First-principles data

Task: estimate the DFT-PBEsol result for Pb3SSeTe (P3m1).
Answer: bulk modulus K 52 GPa

Q: What does Stillinger-Weber (force field) give for Hg3Cd5S7Se (P3m1)?
A: The bulk modulus K is 62 GPa.

Task: estimate the PET-OMat-S (machine-learned potential) result for CoPd5Si3 (I-4m2).
Answer: bulk modulus K 157 GPa

Q: What does DFT-HSE06 give for HfGeN2O (I4mm)?
A: The bulk modulus K is 163 GPa.

Task: estimate the MACE-MPA-0 (machine-learned potential) result for VPb2 (P6222) (remark: not the ground state; doubtful: it relaxed to a cell whose proportions differ from the given one's by over 8%).
Answer: bulk modulus K 41 GPa

Task: estimate the PET-OMat-S (machine-learned potential) result for IrCo8 (I4/mmm).
Answer: bulk modulus K 165 GPa

Task: estimate the DFT-PBEsol result for Sn3CuAg2 (R-3c).
Answer: bulk modulus K 81 GPa

Q: What does rev-vdW-DF2 give for carbon dioxide phase I?
A: The bulk modulus K is 10 GPa.
Measurements on it find a bulk modulus of 6 GPa (I, high-pressure phase, zero-pressure value).

Task: estimate the DFT-r2SCAN result for Sc4AsSe4 (C2/m) (using the Sc4AsTe4 cell parameters).
Answer: bulk modulus K 25 GPa

Task: estimate the PET-OMat-S (machine-learned potential) result for La2ScInN (P4/mmm).
Answer: bulk modulus K 73 GPa

Task: estimate the DFT-PBEsol result for MnGeN2 (P63/mmc).
Answer: bulk modulus K 177 GPa

Q: What does HSEsol give for TiNi2Zn (P4/mmm)?
A: The bulk modulus K is 170 GPa.

Q: What does PET-OMat-S (machine-learned potential) give for WIrNi2 (I4/mmm)?
A: The bulk modulus K is 265 GPa.

Q: What does DFT-r2SCAN give for ScTi2B6 (P6/mmm) (using the ScV2B6 cell parameters)?
A: The bulk modulus K is 302 GPa.

Task: estimate the PET-MAD-S 1.6 (machine-learned potential) result for PbSi6C3Ge4 (R3m).
Answer: bulk modulus K 98 GPa

Q: What does PET-OMat-S (machine-learned potential) give for MgRh6Ni (C2/m)?
A: The bulk modulus K is 198 GPa.